Computed values

compound & theory & Be-L bond length (L bound through O) [angstrom] & partial charge on the central Be from IAO population analysis [e] & net Bader charge on the Be center [e] \\
\hline
gaseous Be(OH)2 & PBE0-D3(BJ) & 1.424 & 1.67 & 1.74 \\